Calculated properties

Lu15IrO24 (space group No. 5); DFT (r2SCAN); theoretical density: 9.60 g/cm³; decomposition energy ΔEd (compound minus competing phases): 53 meV atom⁻¹; atomization energy per atom: 7.07 eV atom⁻¹
Ba4Cu3Si5 (space group No. 146); vdW-DF-cx; theoretical density: 5.11 g/cm³; Fermi-level density of states: 0.63 per eV per atom
NiAs-type AuSn; r²SCAN+rVV10; theoretical density: 11.59 g/cm³; decomposition energy ΔEd (compound minus competing phases): -42 meV atom⁻¹; atomization energy per atom: 3.78 eV atom⁻¹; Fermi-level density of states: 0.32 per eV per atom [measured: density = 11.833 g/cm³ (287.8 K, specific gravity of alloy at this composition)]
Th4TiN5 (space group Immm); DFT (PBEsol); theoretical density: 11.13 g/cm³; decomposition energy ΔEd (compound minus competing phases): 68 meV atom⁻¹; Fermi-level density of states: 0.44 per eV per atom
KHf3N4 (space group R3m); DFT (r2SCAN); theoretical density: 9.71 g/cm³; decomposition energy ΔEd (compound minus competing phases): 112 meV atom⁻¹; atomization energy per atom: 6.46 eV atom⁻¹; Fermi-level density of states: 0.15 per eV per atom
La3Pd15Bi2 (space group P63/mmc); DFT (r2SCAN); theoretical density: 11.18 g/cm³; atomization energy per atom: 4.46 eV atom⁻¹; Fermi-level density of states: 0.34 per eV per atom
Ca8Zn2Zr3O16 (space group No. 12); DFT (r2SCAN); theoretical density: 4.10 g/cm³; decomposition energy ΔEd (compound minus competing phases): 159 meV atom⁻¹; atomization energy per atom: 5.87 eV atom⁻¹
GaAsO3 (space group P-1); r²SCAN+rVV10; theoretical density: 4.25 g/cm³; decomposition energy ΔEd (compound minus competing phases): 78 meV atom⁻¹; atomization energy per atom: 4.57 eV atom⁻¹
WRu3 (space group P63/mmc); DFT (r2SCAN); theoretical density: 14.39 g/cm³; decomposition energy ΔEd (compound minus competing phases): -3 meV atom⁻¹; atomization energy per atom: 6.76 eV atom⁻¹; Fermi-level density of states: 1.00 per eV per atom
Ti13Sn8N7 (space group No. 166); DFT (r2SCAN); theoretical density: 6.65 g/cm³; decomposition energy ΔEd (compound minus competing phases): 49 meV atom⁻¹; Fermi-level density of states: 0.69 per eV per atom
Mn4SiSb2 (space group No. 140); DFT (r2SCAN); theoretical density: 6.63 g/cm³; decomposition energy ΔEd (compound minus competing phases): 105 meV atom⁻¹; atomization energy per atom: 3.42 eV atom⁻¹; Fermi-level density of states: 0.49 per eV per atom
TaNb2O4(PO4)2F (space group No. 14); r²SCAN+rVV10; theoretical density: 4.13 g/cm³; decomposition energy ΔEd (compound minus competing phases): 26 meV atom⁻¹; atomization energy per atom: 6.39 eV atom⁻¹
Ba2TaAs3 (space group Pnma); r²SCAN+rVV10; theoretical density: 6.06 g/cm³; decomposition energy ΔEd (compound minus competing phases): 17 meV atom⁻¹; atomization energy per atom: 4.75 eV atom⁻¹
BaNd18Te21 (space group No. 189); r²SCAN+rVV10; theoretical density: 6.51 g/cm³; decomposition energy ΔEd (compound minus competing phases): 32 meV atom⁻¹; Fermi-level density of states: 0.51 per eV per atom
yttrium oxytungstate (Y2WO6) (space group No. 19); DFT (r2SCAN); theoretical density: 6.50 g/cm³; atomization energy per atom: 7.00 eV atom⁻¹ [measured: Y2WO6 (P21/m): density = 6630 kg/m³]
SrRh4Si3 (space group P4/mmm); DFT (r2SCAN); theoretical density: 7.27 g/cm³; decomposition energy ΔEd (compound minus competing phases): 28 meV atom⁻¹; atomization energy per atom: 5.59 eV atom⁻¹; Fermi-level density of states: 0.34 per eV per atom
Te2Se (space group P63mc); r²SCAN+rVV10; theoretical density: 6.07 g/cm³; decomposition energy ΔEd (compound minus competing phases): 56 meV atom⁻¹; atomization energy per atom: 2.53 eV atom⁻¹
K2PtO2 (space group No. 139); r²SCAN+rVV10; theoretical density: 4.98 g/cm³; decomposition energy ΔEd (compound minus competing phases): 52 meV atom⁻¹; atomization energy per atom: 3.92 eV atom⁻¹
Cs2Rb2Ge4Ta2O15 (space group No. 5); DFT (PBEsol); theoretical density: 5.13 g/cm³; decomposition energy ΔEd (compound minus competing phases): 42 meV atom⁻¹
PaV2Si2C (space group No. 139); DFT (r2SCAN); theoretical density: 6.95 g/cm³; decomposition energy ΔEd (compound minus competing phases): 485 meV atom⁻¹; atomization energy per atom: 5.64 eV atom⁻¹; Fermi-level density of states: 0.56 per eV per atom
La2ScZrSnSiN (space group No. 12); DFT (r2SCAN); theoretical density: 5.81 g/cm³; decomposition energy ΔEd (compound minus competing phases): 81 meV atom⁻¹; atomization energy per atom: 5.50 eV atom⁻¹; Fermi-level density of states: 0.46 per eV per atom
Ti3Te2S4 (space group No. 164); r²SCAN+rVV10; theoretical density: 4.50 g/cm³; decomposition energy ΔEd (compound minus competing phases): 74 meV atom⁻¹; atomization energy per atom: 4.82 eV atom⁻¹; Fermi-level density of states: 0.31 per eV per atom
Cu2Ir13O30 (space group No. 6); DFT (r2SCAN); theoretical density: 10.43 g/cm³; decomposition energy ΔEd (compound minus competing phases): 39 meV atom⁻¹; atomization energy per atom: 4.99 eV atom⁻¹; Fermi-level density of states: 0.41 per eV per atom
Ta3Ru2Hg2 (space group I4/mmm); DFT (r2SCAN); theoretical density: 15.54 g/cm³; atomization energy per atom: 5.40 eV atom⁻¹; Fermi-level density of states: 0.425 per eV per atom